Calculated properties

Calculations on the product complex of the gas-phase protolysis Rh(CH2CHCHCH2)Cp + CH3CH2OH → Rh(CH2CHCHCH2)(CH3CH2O) + CpH (spin-zero state) with ωB97X-D3(BJ) yield an entropy with respect to the infinitely separated reactants (298 K, 1 bar) of -172.3 J/(mol K) and a net Hirshfeld charge on the first reactant moiety of 0.26 e.

Calculations on the reactant complex of the gas-phase silylation Ni(tmeda)Cl2 + SiHCl3 → Ni(SiCl3)(tmeda)Cl + HCl (triplet; tmeda: tetramethylethylenediamine) with ωB97X-D3(BJ) yield an entropy with respect to the infinitely separated reactants (298 K, 1 bar) of -167.6 J/(mol K), a net Hirshfeld charge on the first reactant moiety of 0.00 e and a spin density summed over the first reactant's atoms of 1.99.

Calculations on the prereaction complex for the ligand exchange ScCl₃(g) + GeH₄(g) → ScHCl₂(g) + GeH₃Cl(g) (spin-zero state) with ωB97X-D3(BJ) yield an entropy with respect to the infinitely separated reactants (298 K, 1 bar) of -110.3 J/(mol K), a d(Sc–Ge) of the additional bond between the reactants of 3.15 Å, a Mayer bond index of the additional Sc–Ge bond joining the two reactants of 0.22 and a net Hirshfeld charge on the first reactant moiety of -0.23 e.

With ωB97X-D3(BJ), we obtain for the reactant complex of the gas-phase abstraction Ir(acac)(CO)2 + O → Ir(CH3C(O)CHC(CH2)O)(CO)2 + OH (triplet; acac: acetylacetonate) an entropy with respect to the infinitely separated reactants (298 K, 1 bar) of -117.1 J/(mol K), a d(Ir–O) of the additional bond between the reactants of 2.06 Å, a Mayer bond index of the additional Ir–O bond joining the two reactants of 0.76, a net Hirshfeld charge on the first reactant moiety of 0.29 e and a spin density summed over the first reactant's atoms of 0.78.